Calculated properties

AgGe2As3 (Cc) by DFT-r2SCAN => volume 23.9 Å³/atom
Sb5Se5S2 (C2/m), (10-1) surface by r2SCAN+rVV10 => surface energy 0.22 J/m2
CaSn(AsO4)2 (C2/m) by DFT-HSE06 => computed band gap 4.30 eV
LiFeGe2O6 (C2/c, monoclinic) by r2SCAN+U with the gap of HSE06, with independent particles => film's extinction coefficient k at 193 nm 0.52, film's refractive index n at 193 nm 1.97